Simulation summary

Na3BiO(OH)4·2H2O (P-1, No. 2)
functional: r2SCAN, of the electrons alone, at long wavelengths
linear birefringence: 0.099
refraction index: 1.662

Na2Pt(OH)6 (R-3)
functional: r2SCAN, of the electrons alone, at long wavelengths
linear birefringence: 0.106
refraction index: 1.762

CdIn3AsTe4 (P1)
functional: r2SCAN, of the electrons alone, at long wavelengths
linear birefringence: 0.030
refraction index: 3.043

dolomite-type SrSn(BO3)2 (R-3)
functional: r2SCAN, of the electrons alone, at long wavelengths
linear birefringence: 0.118
refraction index: 1.736

HfOS (P213)
functional: r2SCANh, of the electrons alone, at long wavelengths
linear birefringence: 0.000
refraction index: 2.496

BaZn2O3 (Immm, No. 71)
functional: r2SCAN, of the electrons alone, at long wavelengths
linear birefringence: 0.008
refraction index: 2.090

La2SiO5 (P21/c)
functional: r2SCAN0, of the electrons alone, at long wavelengths
linear birefringence: 0.036
refraction index: 1.823
measured: refractive index = 1.875 (at 589 nm, greatest principal value)

perovskite lanthanum lutetium oxide
functional: HSE06, of the electrons alone, at long wavelengths
linear birefringence: 0.051
refraction index: 2.016

ordered Ga0.25Al0.75N (Pm, No. 6)
functional: r2SCAN, of the electrons alone, at long wavelengths
linear birefringence: 0.038
refraction index: 2.115

MgSnAsP (Cc, No. 9)
functional: r2SCANh, of the electrons alone, at long wavelengths
linear birefringence: 0.106
refraction index: 2.889

CuAu-ordered Ga0.5Al0.5As
functional: r2SCANh, of the electrons alone, at long wavelengths
linear birefringence: 0.000
refraction index: 3.033

TiGeO4 (I41md, No. 109)
functional: r2SCAN, of the electrons alone, at long wavelengths
linear birefringence: 0.137
refraction index: 2.361